Calculated properties

Calculations on a surface Ir atom (bonded to 9 Ir, and to N of the adsorbate; 1.1 Å below the adsorbate-free surface's top heavy atom) beside reacted SiH3(NEt2) (split into C4H11NSi (on Ir and O), OH (with O from the slab, with no bond to the surface) and H (on Ir)) on Ir(111), with a quarter layer of O in fcc hollows (2×2) (coverage 0.98 per nm²) with PBEsol ΔSCF on r2SCAN+rVV10 geometries (remark: its lab check passed, but had no case like this; other products may be lower) yield a core-level Ir 4f7/2 binding energy (from the Fermi level, calibrated to one measured line) of 60.70 eV and a core-level Ir 4f7/2 binding-energy shift (relative to the substrate's own line) of -0.11 eV.